We ran PBE0-D3(BJ)/SMD//B3LYP-D4 on the aqueous cleavage of the Zn-O bond of Zn(OH)(H2O)2-OZn(OH)(H2O)2 (a cluster model of an oxide of In, Ga, Zn or Sn, such as IGZO or ITO) by HO2⁻ (keeping its O-O bond) (3 further explicit waters, etchant at 1 mol/L, a path on which the metal first binds the new group) (remark: this method missed its lab check; includes the metal's uptake of water; the metal may hold too few waters; forms with a further bridge, which can be much lower, were left out) and found that its Gibbs energy change ΔG for forming the prereaction complex from the separated reactants at 25 °C is -33.6 kJ/mol, its G(TS1) − G(separated reactants) for Zn–O bond formation with H transfer at 25 °C is -18.8 kJ/mol, its ΔG of the intermediate vs. separated reactants (bond intact, new ligand other than H2O on the metal, 25 °C) is -32.6 kJ/mol, its Gibbs free energy of TS2 (Zn–O bond cleavage) relative to the separated reactants at 25 °C is -7.0 kJ/mol and its ΔG of the product complex vs. separated reactants (25 °C) is -21.5 kJ/mol.